First-principles data

gas-phase dissociation IrMeCl3 → IrCl3 + CH3 | CCSD(T)//ωB97X-D3(BJ) (remark: not checked against measurements) | ΔE_diss(0 K): 2.26 eV
the gas-phase dissociation C2F3 → CF2C + F, parent molecule: trifluorovinyl radical | CCSD(T)//ωB97X-D3(BJ) (remark: not checked against measurements) | ΔE_diss(0 K): 4.37 eV